DFT results

hybrid DFT (HSE06) predicts that a (110) slab of tetragonal Hf₃RuZn₂ in P4/mmm (4.6-Å-thick slab) has a calculated band gap of 0.00 eV.
DFT (LDA) predicts that monoclinic Fe₂Co₃Pt₂ in C2/m has a calculated band gap of 0.00 eV.
DFT (r2SCAN) predicts that the (11-20) surface of TiPtGa in P63/mmc (4.4 Å film) has a calculated band gap of 0.00 eV.
DFT (LDA) predicts that Zr2Sn3S5Se5 in Cm has a calculated band gap of 0.00 eV.
hybrid DFT (HSE06) predicts that rhombohedral Ga₂Al₃As₂Sb₃ in R3m has a calculated band gap of 0.47 eV.
HISS predicts that a (10-11) slab of rhombohedral CoCu in R-3m (4.3-Å-thick slab) has a calculated band gap of 0.00 eV.
HSEsol gives KCl2 in P-1 a calculated band gap of 3.79 eV.
In experiments on bulk ZnSe (phase not stated), the band gap is 2.7 eV (300 K, direct; zincblende and wurtzite not distinguished). hybrid DFT (HSE06) predicts that a (100) slab of tetragonal ZnSe (zinc(II) selenide) in P4₂/mnm (10.3-Å-thick slab) has a calculated band gap of 2.91 eV.